First-principles data

We ran LDA on HfZrTiN₃ (P3m1, #156) (+2.4% biaxial strain in the (0001) plane) and found that its density of states within about 0.2 eV of the Fermi level is 0.366 states/eV per atom.